Simulation summary

compound	space group	system	functional	remark	result
Ga3AsSb2	P3m1	Mg substituting for Ga (next to 3 As and 1 Sb), 1 in 12	GGA-PBE	doubtful: it includes the strain energy of another functional's geometry	substitution energy -0.2 eV
ordered Cd0.5Zn0.5Te	P3m1	neutral tellurium-site vacancy (V_{Te}) (next to 3 Cd and 1 Zn), 36-atom supercell	HSE06@PBE	-	calculated widest gap near the Fermi level 1.728 eV; calculated gap between filled and empty levels 1.728 eV
BaMn2P2	I4/mmm	selenium dopant on a phosphorus site (Se_{P}), 1/10 substitution	r²SCAN	doubtful: it includes the strain energy of another functional's geometry	substitution energy 0.2 eV
ilmenite-type MgGeO3	R-3	(0001) surface, 9.3 Å film	GGA-PBE	-	surface energy 0.9 J/m2
ordered Be5Hf0.5Zr0.5	P6/mmm	-	GGA-PBE	-	density 4.848 g/cm³; mean distance to the nearest neighbour 2.238 Å; lattice constant a 4.544 Å; lattice constant c 6.894 Å; mean distance from Zr to its 18 nearest neighbours 2.779 Å; mean distance from Hf to its 18 nearest neighbours 2.772 Å
Na2MoO4	Fd-3m	neutral Mo vacancy, 28-atom cell	TPSS	-	net spin moment of the cell 6 μB; largest spin moment on one atom 1.206 μB
Mg3Zn3S5Se	P3m1	neutral Zn-on-Mg antisite (site 3 of 3), 36-atom cell, from the pure elements	PBE+D3(BJ)	doubtful: it includes the strain energy of another functional's geometry	formation energy 1.3 eV
PtCuAl3	P3m1	(11-20) surface, 6.3 Å film	GGA-PBE	-	density of states within about 0.2 eV of the Fermi level 0.331 states/eV per atom